First-principles data

r²SCAN on r²SCAN+rVV10 geometries predicts that a slab model of the tetragonal HfO2 (001) surface (P42/nmc, free-standing, 6 cation layers) (indexed on a 3.6 × 3.6 × 5.2 Å cell, with 1 HCl taken up on each face per 25 Å² cell) (remark: not checked against measurements) has an energy of the parent bulk crystal relative to the bulk monoclinic (P21/c) phase of 147.5 meV per cation.